At the r2SCAN+rVV10 level, one Co atom on free-standing monolayer 1H-MoTe2 with two Te vacancies, one in each face and as close as they can be (where it lands) shows a Co Bader charge of 0.15 e, a Hirshfeld magnetic moment of Co of 2.04 μ_B, a net spin moment of 3 μ_B and a minimum Co–Mo distance of 2.52 Å.
According to r2SCAN on r2SCAN+rVV10 geometries, a surface Co atom (bonded to 7 Si, and to C of the adsorbate; 0.5 Å below the adsorbate-free surface's top heavy atom) beside intact adsorbed acetylacetone (enol) on CoSi2(111) (bare, Si-Co-Si termination) (coverage 0.91 per nm²) has a Co Bader charge (ground state) of -0.85 e and a Co Bader charge (core-hole state, incl. hole charge) of -0.63 e.
At the DFT-r2SCAN level, interstitial Co in a-SiN:H with 20 at.% H (charge +1, mean over cells' lowest sites) (remark: the glass is a bond-switching model) shows a Co Bader charge of 0.70 e and a net spin moment of 2 μ_B.
At the DFT-r2SCAN level, Co_{Al} in cubic Al3Sc in Pm-3m shows a net Bader charge of cobalt of -1.06 e, a local magnetic moment on Co of 1.51 μ_B, a relaxation volume ΔV_rel of -4.8 Å³, a minimum Co-Al distance of 2.77 Å and a minimum Co-Sc distance of 2.90 Å.
According to r2SCAN+rVV10, one Co atom on free-standing monolayer 1T-TiS2 with two S vacancies, one in each face and as close as they can be (where it lands) has a Co Bader charge of 0.43 e, a Hirshfeld magnetic moment of Co of 1.53 μ_B, a net spin moment of 3 μ_B, a minimum Co–S distance of 2.09 Å and a minimum Co–Ti distance of 2.59 Å.
According to r2SCAN on r2SCAN+rVV10 geometries, a surface Co atom (bonded to 9 Co, and to N of the adsorbate; 0.2 Å above the adsorbate-free surface's top heavy atom; one of 2 alike) beside the adsorbed product of the step SiMe3* → SiMe2* + Me* (earlier: SiMe3(NMe2) dissociates at its bond to NMe2) on uncovered (0001) face of cobalt (coverage 1.19 per nm²) (remark: the product may have lower forms) has a Co Bader charge (ground state) of 0.21 e, a Co Bader charge (core-hole state, incl. hole charge) of 0.07 e, a local spin moment m_s(Co) in the ground state of 1.88 μ_B and a local spin magnetic moment on Co in the core-hole state of 0.53 μ_B.
According to DFT-r2SCAN, cobalt interstitial in amorphous HfSiO4 (charge +3, mean over cells' lowest sites) (remark: a learned potential made the glass) has a Co Bader charge of 1.65 e and a net spin moment of 4 μ_B.
At the DFT-r2SCAN level, Co_{i} migration in hexagonal WC in P-6m2 shows a Bader atomic charge of cobalt in the transition-state configuration of -0.21 e, a magnetic moment of Co at the transition state of 0.76 μ_B, a V_rel (saddle point) of 12.8 Å³, a minimum Co-C distance at the transition state of 1.90 Å and a minimum Co-W distance at the transition state of 2.23 Å.
At the DFT-r2SCAN level, Co_{Ta} in tetragonal Ta in P4_2/mnm (the lowest of the inequivalent sites) shows a net Bader charge of cobalt of -1.08 e, a local magnetic moment on Co of 1.05 μ_B, a relaxation volume ΔV_rel of -9.1 Å³ and a minimum Co-Ta distance of 2.59 Å.
According to r2SCAN+rVV10, Co single atom + V_S(top) + V_S(bottom), nearest pair, in free-standing 1T-ZrS2 monolayer (where it lands) has a Co Bader charge of -0.61 e, a minimum Co–S distance of 2.20 Å and a minimum Co–Zr distance of 2.51 Å.
According to r2SCAN+rVV10, a single Co atom on freestanding graphene with a four-atom vacancy (one C atom and its three neighbours missing) (where it lands) has a Co Bader charge of 0.79 e, a Hirshfeld magnetic moment of Co of 1.20 μ_B, a net spin moment of 1 μ_B and a minimum Co–C distance of 1.80 Å.
According to DFT-r2SCAN, Co_{i} migration in orthorhombic NiSi in Pnma (axes b < a < c) has a Bader atomic charge of cobalt in the transition-state configuration of -0.77 e, a magnetic moment of Co at the transition state of 0.0 μ_B, a V_rel (saddle point) of 15.4 Å³, a minimum Co-Si distance at the transition state of 2.06 Å and a minimum Co-Ni distance at the transition state of 2.48 Å.
According to DFT-r2SCAN, vacancy-mediated migration of Co in cubic NbC in Fm-3m (on Nb's site, paired with a vacancy of Nb) has a Bader atomic charge of cobalt in the transition-state configuration of 0.63 e, a magnetic moment of Co at the transition state of 1.52 μ_B, a V_rel (saddle point) of 2.1 Å³ and a minimum Co-C distance at the transition state of 1.94 Å.
At the DFT-r2SCAN level, vacancy-mediated migration of Co in hexagonal Ti2AlN in P6_3/mmc (on Al's site, paired with a vacancy of Al) shows a QTAIM charge of Co in the ground-state configuration of -1.30 e, a magnetic moment of Co in the lowest-energy state of 1.75 μ_B, a ground-state relaxation volume of -2.9 Å³, a shortest Co-Ti distance in the lowest-energy state of 2.75 Å and a shortest Co-Al distance in the lowest-energy state of 2.82 Å.
At the DFT-r2SCAN level, Co_{Ti} in tetragonal TiTaN2 in I4_1/amd (an ordered alloy) shows a net Bader charge of cobalt of 0.91 e, a local magnetic moment on Co of 1.93 μ_B, a relaxation volume ΔV_rel of 0.6 Å³ and a minimum Co-N distance of 2.17 Å.
At the r2SCAN+rVV10 level, one Co atom on free-standing monolayer h-BN with a single B vacancy, at 2% biaxial tension (where it lands) shows a Co Bader charge of 1.29 e, a Hirshfeld magnetic moment of Co of 2.83 μ_B, a net spin moment of 4 μ_B and a minimum Co–N distance of 1.77 Å.
At the DFT-r2SCAN level, Co_{N} in cubic HfN in Fm-3m shows a net Bader charge of cobalt of -2.10 e, a local magnetic moment on Co of 0.0 μ_B, a relaxation volume ΔV_rel of 10.4 Å³ and a minimum Co-Hf distance of 2.33 Å.
According to DFT-r2SCAN, Co_{Ir} in cubic Ir in Fm-3m has a net Bader charge of cobalt of 0.58 e, a local magnetic moment on Co of 2.00 μ_B, a relaxation volume ΔV_rel of -2.4 Å³ and a minimum Co-Ir distance of 2.70 Å.
According to DFT-r2SCAN, Co on Re's site in Re in P63/mmc has a net Bader charge of cobalt of -0.11 e, a local magnetic moment on Co of 0.0 μ_B, a relaxation volume ΔV_rel of -4.2 Å³ and a minimum Co-Re distance of 2.69 Å.
According to DFT-r2SCAN, vacancy-mediated migration of Co in cubic W in Im-3m (on W's site, paired with a vacancy of W) has a QTAIM charge of Co in the ground-state configuration of -0.12 e, a magnetic moment of Co in the lowest-energy state of 1.80 μ_B, a ground-state relaxation volume of -8.4 Å³ and a shortest Co-W distance in the lowest-energy state of 2.71 Å.
According to DFT-r2SCAN, Co_{N} in cubic WN in Pm-3m has a net Bader charge of cobalt of 0.43 e, a local magnetic moment on Co of 1.81 μ_B, a relaxation volume ΔV_rel of 4.1 Å³, a minimum Co-N distance of 2.10 Å and a minimum Co-W distance of 2.68 Å.
At the DFT-r2SCAN level, Co replacing Pt at the peak of the γ-surface path for a 1/6[11-2] displacement on (111) in cubic Pt in Fm-3m (remark: this method probably overstates the magnetism) shows a Q_Bader(Co), site nearest the fault plane of 0.80 e, a d_NN(Co), site closest to fault plane of 2.733 Å, a net atomic charge of Co from Bader analysis, far from the fault of 0.80 e, a nearest-neighbor distance of Co far from the fault of 2.735 Å and a relaxation volume at a bulk-like site far from the fault plane of -2.8 Å³.
At the DFT-r2SCAN level, vacancy-mediated migration of Co in cubic NiAl in Pm-3m (on Al's site, paired with a vacancy of Al) shows a QTAIM charge of Co in the ground-state configuration of 0.15 e, a magnetic moment of Co in the lowest-energy state of 1.94 μ_B, a ground-state relaxation volume of -7.5 Å³, a shortest Co-Ni distance in the lowest-energy state of 2.41 Å and a shortest Co-Al distance in the lowest-energy state of 2.84 Å.
At the r2SCAN+rVV10 level, single Co atom on S-deficient freestanding monolayer 1T-PtS2, one S atom removed from the top surface (where it lands from above) shows a Co Bader charge of 0.60 e, a Hirshfeld magnetic moment of Co of 1.82 μ_B, a net spin moment of 1 μ_B and a minimum Co–Pt distance of 2.40 Å.
According to DFT-r2SCAN, Co migration by the vacancy mechanism in TaN in P-6m2 (on Ta's site, paired with a vacancy of Ta) has a QTAIM charge of Co in the ground-state configuration of 0.72 e, a magnetic moment of Co in the lowest-energy state of 2.00 μ_B, a ground-state relaxation volume of -7.2 Å³, a shortest Co-N distance in the lowest-energy state of 2.25 Å and a shortest Co-Ta distance in the lowest-energy state of 2.80 Å.
According to r2SCAN on r2SCAN+rVV10 geometries, a Co atom (bonded to 4 C, and to N and Ti of the surface) of intact adsorbed CoCp(CO)2 on pristine TiN(100) (coverage 0.86 per nm²) (remark: partly dissociated, with a bond stretched by over 18%) has a Co Bader charge (ground state) of 0.39 e, a Co Bader charge (core-hole state, incl. hole charge) of 0.31 e and a change in adsorbate Bader electron population from the ground state to the core-hole state (overestimates electron transfer) of 0.82.
At the DFT-r2SCAN level, cobalt interstitial in amorphous Al2O3 (charge +3, mean over cells' lowest sites) (remark: a learned potential made the glass; an electronic state is unsure) shows a Co Bader charge of 1.61 e and a net spin moment of 3.5 μ_B.
According to DFT-r2SCAN, an extra Co atom in organosilicate glass (SiCOH) with two methyl groups to three Si (charge +1, mean over cells) (remark: the glass is a bond-switching model) has a Bader charge of cobalt (Co) at the beginning of the diffusion hop of 0.81 e, a M_tot (initial state of migration) of 2 μ_B, a shortest interatomic distance to Co in the initial state of migration of 2.02 Å and a distortion energy of the amorphous matrix in the initial state of migration of 0.57 eV.
According to r2SCAN on r2SCAN+rVV10 geometries, a Co atom (in C6H5CoO; bonded to 6 C, and to 2 Rh of the surface) of the adsorbed product of the step CoCp(CO)2 → Co(C5H5)(CO)* + CO* on bare Rh(111) (coverage 1.01 per nm²) (remark: the product may have lower forms) has a Co Bader charge (ground state) of 0.55 e, a Co Bader charge (core-hole state, incl. hole charge) of 0.39 e and a change in adsorbate Bader electron population from the ground state to the core-hole state (overestimates electron transfer) of 1.07.
At the DFT-r2SCAN level, Co_{i} in tetragonal Nb4N3 in I4/mmm shows a net Bader charge of cobalt of -1.24 e, a local magnetic moment on Co of 0.0 μ_B, a relaxation volume ΔV_rel of 10.3 Å³ and a minimum Co-Nb distance of 2.22 Å.
At the DFT-r2SCAN level, Co interstitial in a-SiOCN with 11% H (charge +2, mean over cells' lowest sites) (remark: the glass is a bond-switching model) shows a Co Bader charge of 1.27 e and a net spin moment of 3 μ_B.
At the r2SCAN on r2SCAN+rVV10 geometries level, a Co atom (in C7H5CoO2; bonded to 7 C, and to Si of the surface) of reacted CoCp(CO)2 (inserted into a surface Si-O bond) on dehydrated amorphous SiO2 with strained, exposed Si sites and 1.4 free OH/nm² (coverage 0.69 per nm²) (remark: one small patch, and a learned potential made the glass; the surface is metastable, as it has a lower form; other products may be lower) shows a Co Bader charge (ground state) of 0.31 e, a Co Bader charge (core-hole state, incl. hole charge) of 0.17 e and a change in adsorbate Bader electron population from the ground state to the core-hole state (overestimates electron transfer) of 0.34.